DFT results

With DFT-HSE06, we obtain for the (001) surface of Ir4InSe8 (space group F-43m) (10.6 Å film) a work function of 5.56 eV.